Computed values

| Compound | Space group | Theory | Result |
|---|---|---|---|
| PtHgO2 | P21/c | r²SCAN+D4 | mass density 11.98 g/cm3; decomposition energy ΔEd (compound minus competing phases) 67 meV per atom |
| ZnNa5SiP | Pmm2 | LAK | mass density 2.37 g/cm3 |
| AgLi5O4 | C2/m | r2SCAN meta-GGA | mass density 3.73 g/cm3; cohesive energy Ec 3.63 eV atom⁻¹ |
| Ca2CuO2F2 | I4/mmm | r2SCAN meta-GGA | mass density 4.09 g/cm3; cohesive energy Ec 5.17 eV atom⁻¹ |